Simulation summary

* Mg3Au2Ag2 (R-3m), (0001) surface, 13.4 Å film: HISS theoretical bandgap energy 0.00 eV
* ordered Sn0.2Ge0.8S0.2Te0.8 (Cm, monoclinic): HSE06 theoretical bandgap energy 0.65 eV
* (100)-oriented Pt2NiZn surface (I4/mmm, tetragonal), 5.8 Å film: PBEsol theoretical bandgap energy 0.00 eV
* (0001)-oriented IrRh3Cu3 surface (P63/m, hexagonal), 6.5 Å film: vdW-DF3-opt2 theoretical bandgap energy 0.00 eV